Mg3GeC2N6 (C2/m) by LDA (remark: doubtful: the cell and its end members may not have kept one structure) => mixing enthalpy with respect to R3̄m MgCN₂ and R3̄m MgGeN₂ 236.0 meV per atom